{"compound": "Ga4Co14Fe12Rb", "space_group": "P4/mmm", "method": "r2SCAN, for its lowest face", "surface energy [J/m²]": 0.29, "work function [eV]": 1.90}
{"compound": "Ba12Mn23BeP24", "space_group": "I222", "method": "r2SCANh", "formation energy [eV per atom]": -1.1}
{"compound": "SnF3", "space_group": "Fm-3m", "method": "r2SCAN", "density [g/cm³]": 3.54, "cohesive energy [eV/atom]": 4.04}
{"compound": "LaGa6", "space_group": "Cmcm", "system": "(011) surface", "method": "r2SCAN", "work function [eV]": 4.0}
{"compound": "Th2Mg3Bi3", "space_group": "P63/mcm", "method": "r2SCAN+rVV10", "volume [Å³ per atom]": 29}
{"compound": "Pt2Ta", "space_group": "Pnma", "system": "(013) face", "method": "r2SCAN", "surface energy [J/m²]": 2.0}
{"compound": "Ga2PdEr", "space_group": "Cmcm", "system": "(041) face", "method": "r2SCAN", "work function [eV]": 3.9}
{"compound": "AlCo6Ge", "space_group": "P4/mmm", "system": "(112) face", "method": "r2SCAN", "surface energy [J/m²]": 2.0}
{"compound": "Nb2Cu2TlRb3O2Te6", "space_group": "P2_1", "system": "Sb dopant on a Te site", "method": "r2SCAN, against HSE06's band edges", "defect's acceptor level, above the valence-band top [eV]": 1.15, "defect's deepest level, from the nearer band edge [eV]": 0.94}
{"compound": "HfGe2", "space_group": "Amm2", "method": "r2SCAN", "formation energy [eV per atom]": -0.4}
{"compound": "CeTh6HfO16", "space_group": "F-43m", "method": "r2SCAN", "electronic permittivity": 4.80, "lowest optical vibration at Γ [cm⁻¹]": 81, "highest vibration at Γ, with the longitudinal shift [cm⁻¹]": 610}
{"compound": "V5W3Re10Al2", "space_group": "I4/mmm", "system": "(112) surface", "method": "r2SCAN", "surface energy [J/m²]": 3.8}
{"compound": "Ag2Y7CaSi6As4", "space_group": "R3m", "system": "(10-11) face", "method": "r2SCAN", "surface energy [J/m²]": 1.2}
{"compound": "cubic ZrSrO3", "system": "(110) face", "method": "r2SCAN", "remark": "may be polar", "surface energy [J/m²]": 3.6}
{"compound": "In7ScO12", "space_group": "R3", "method": "r2SCAN", "magnetic moment [μB per atom]": 0.0}
{"compound": "NbCrInO7", "space_group": "P-1", "system": "(010) face", "method": "r2SCAN+rVV10", "remark": "about 1.0 eV more on a face of like energy", "semilocal electron affinity [eV]": 5.08, "semilocal ionisation energy [eV]": 7.90}
{"compound": "MoO2", "space_group": "P63/mmc", "system": "(0001) surface", "method": "r2SCAN+rVV10", "ionization energy [eV]": 6.7}
{"compound": "PbPtI6", "space_group": "P-31c", "method": "r2SCAN+rVV10", "magnetic moment [μB per atom]": 0.0}
{"compound": "Y3Sb5O12", "space_group": "I-43m", "method": "HSE06", "theoretical band gap [eV]": 4.2}
{"compound": "SnCaAs2", "space_group": "I-42d", "method": "DD-r2SCANH with spin-orbit coupling", "theoretical band gap [eV]": 1.6}
{"compound": "NH4Be2BO3F2", "space_group": "R3", "method": "r2SCAN+rVV10", "magnetic moment [μB per atom]": 0.0}
{"compound": "Hf4Zr2TiN8", "space_group": "I4/mmm", "system": "interstitial He", "method": "r2SCAN", "binding energy of one added He atom [eV]": -0.68, "volume that one added He atom takes up [Å³]": 1.3, "change of the cell's net moment with one He atom added [μB]": 0.00}
{"compound": "Nb2AgSe4", "space_group": "Pnnm", "method": "r2SCAN", "magnetic moment [μB per atom]": 0.0}
{"compound": "SrAs2O6", "space_group": "P-31m", "method": "DD-r2SCANH with spin-orbit coupling", "theoretical band gap [eV]": 7.3}